am-InGaZnO₄, O atom (bonded to 3 In and 1 Ga at 1.93 to 2.26 Å), pristine, quenched model 8 by r2SCAN (remark: such values missed their lab check; a learned potential made the glass) → nuclear quadrupole coupling constant C_Q of ¹⁷O -2.11 MHz, quadrupolar asymmetry 0.83